{"formula": "SrMg2Sb2", "sg": "P-3m1, No. 164", "xc": "a calculation of masses (PBEsol's bands fitted to HSE06's, without spin-orbit coupling)", "HSE06 conduction-band complexity factor": 6.3, "electron density-of-states effective mass (HSE06) [m_e]": 1.06, "me* (HSE06, lightest direction) [m_e]": 0.22, "HSE06 electron effective mass along the heaviest direction [m_e]": 1.29, "HSE06 minimum direct CB1–CB2 splitting near the CBM [eV]": 1.18, "assured Fermi surface complexity factor for electrons from HSE06": 6.3}
{"formula": "2H-MoSeS", "sg": "P63mc", "xc": "a calculation of masses (PBEsol's bands fitted to HSE06's, with spin-orbit coupling)", "HSE06 conduction-band complexity factor": 5.3, "electron density-of-states effective mass (HSE06) [m_e]": 1.85, "me* (HSE06, lightest direction) [m_e]": 0.59, "HSE06 electron effective mass along the heaviest direction [m_e]": 0.62, "HSE06 minimum direct CB1–CB2 splitting near the CBM [eV]": 0.03, "assured Fermi surface complexity factor for electrons from HSE06": 5.0}